monoclinic Sr2(SeO4)F2 [C2/c], 600 K
functional: DFT (r2SCAN)
frequency ω at which the normalized cumulative κ_L reaches 50%: 59 cm⁻¹
frequency ω at which the normalized cumulative κ_L reaches 90%: 333 cm⁻¹

tetragonal ordered CdSn0.5Ge0.5As2 [I-4], 600 K
functional: r2SCAN+rVV10
frequency ω at which the normalized cumulative κ_L reaches 50%: 26 cm⁻¹
frequency ω at which the normalized cumulative κ_L reaches 90%: 79 cm⁻¹

cubic Au3TaTe4 [P-43m], 300 K
functional: r2SCAN+rVV10
frequency ω at which the normalized cumulative κ_L reaches 50%: 16 cm⁻¹
frequency ω at which the normalized cumulative κ_L reaches 90%: 32 cm⁻¹

rhombohedral Zn3Al2SeS5 [R3], 300 K
functional: DFT (r2SCAN)
frequency ω at which the normalized cumulative κ_L reaches 50%: 40 cm⁻¹
frequency ω at which the normalized cumulative κ_L reaches 90%: 75 cm⁻¹